Simulation summary

1. Al4NPAs2 (P3m1, no. 156), at 2 GPa: r2SCAN calculated bandgap energy 0.32 eV
2. K2ScInO4 (P-6m2, no. 187), -1% biaxial strain in the (0001) plane: HSE06 average electron effective mass 0.50 m_e
3. RbTaCl6 (R-3m, no. 166): PBEsol mh* (harmonic average over directions) 1.828 m_e
4. Pd3Sb2S8 (P-3m1): r2SCAN+D3(BJ) formation energy per atom -0.26 eV per atom
5. Mo (P63/mmc, no. 194): LDA average DOS within approximately ±0.2 eV of the Fermi level 1.281 states/eV per atom, average vF 5.189 10⁵ m/s
6. Rb2CaSe2O8 (R-3m, no. 166), -0.75% biaxial strain in the (0001) plane: HSE06+BSE exciton binding energy (lowest direct state) 1.762 eV, index of refraction n at a wavelength of 589 nm accounting for electron-hole attraction 1.748
7. MgZn3Se4 (Cc): HSE06 formation energy per atom -1.00 eV per atom
8. CrAlF6 (P4/mmm), P4/mmm order with 67% unlike pairs: RPA@r2SCAN ΔE relative to the Fm-3m configuration 9.635 meV/atom